Calculated properties

* p(2×1)-O/Mo(110) (0.5 ML, threefold hollow), surface Mo atom (bonded to 2 O and 10 Mo, and to N of the adsorbate; 1.0 Å below the adsorbate-free surface's top heavy atom) beside the adsorbed product of the step SiMe3(NMe2) → SiMe3* + NMe2*, coverage = 0.89/nm2: r²SCAN ΔSCF on r²SCAN+rVV10 geometries (remark: its lab check passed, but had no case like this; the product may have lower forms) molybdenum 3d5/2 electron binding energy below the Fermi level after calibration against a single experimental peak 228.30 eV, Mo 3d5/2 core-level shift with respect to the substrate line 0.41 eV, initial-state contribution to the Mo 3d5/2 core-level shift relative to the substrate peak 0.48 eV, final-state (screening) contribution to the Mo 3d5/2 binding energy shift from the substrate line -0.07 eV